MACE-MPA-0+D3(BJ) (machine-learned potential) run on caesium selenide (space group No. 62), V_Cs^{0} (3-fold site), 24-atom cell, Cs-rich finished: defect formation energy = 1.13 eV
PET-OMat-S (machine-learned potential) run on CdTe (space group P3m1), neutral Te vacancy, 36-atom cell, Cd-rich finished: defect formation energy = 1.73 eV
PBEsol run on zinc silicate phase II, Li_i^{0}, 28-atom cell, from the pure elements finished: defect formation energy = 0.75 eV
PBEsol+D3(BJ) run on Zn5CdS6 (space group No. 156), Li_i^{0}, 36-atom cell, from the pure elements (remark: doubtful: it includes the strain energy of another functional's geometry) finished: defect formation energy = 0.16 eV
PET-OMat-S+D3(BJ) (machine-learned potential) run on Cd4S2SeTe (space group R3m), neutral Se-on-S antisite (site 2 of 2), 32-atom cell, from the pure elements finished: defect formation energy = 0.21 eV
PBE+D3(BJ) run on beta-magnesium dichloride, Li_i^{0}, 27-atom cell, Mg-rich finished: defect formation energy = 1.57 eV
PBE run on TiHfSi2O8 (space group No. 119), V_Si^{0} (site 1 of 2), 36-atom cell, from the pure elements finished: defect formation energy = 13.50 eV
PBE run on CaZrIn3Sn3 (space group P4mm), neutral Sn interstitial, 32-atom cell, from the pure elements finished: defect formation energy = 1.68 eV
PBEsol run on TiZr3C4 (space group No. 221), Ti_Zr^{0}, 32-atom cell, from the pure elements finished: defect formation energy = 0.34 eV
PBE run on AlGa2ScN4 (space group No. 111), V_Al^{0}, 32-atom cell, from the pure elements finished: defect formation energy = 8.64 eV
revPBE run on MgCdSSe (space group P3m1), neutral S-on-Se antisite, 36-atom cell, from the pure elements (remark: doubtful: it includes the strain energy of another functional's geometry) finished: defect formation energy = -0.31 eV
r²SCAN run on Nb6BC3 (space group No. 5), V_C^{0} (next to 1 B), 30-atom cell, from the pure elements finished: defect formation energy = 1.16 eV
LAK run on Ge3Si3N8 (space group No. 166), Si_Ge^{0}, 28-atom cell, from the pure elements (remark: doubtful: it includes the strain energy of another functional's geometry) finished: defect formation energy = -2.37 eV
PBEsol run on monoclinic hafnium dioxide, V_Hf^{0}, 24-atom cell, O-rich (remark: doubtful: it includes the strain energy of another functional's geometry) finished: defect formation energy = 5.94 eV
PBE+D3(BJ) run on CuSn3O4 (space group No. 99), V_O^{0} (next to 2 Cu), 32-atom cell, from the pure elements finished: defect formation energy = 2.23 eV
PBE run on ZrHfBa2O6 (space group No. 225), V_Hf^{0}, 40-atom cell, from the pure elements finished: defect formation energy = 16.78 eV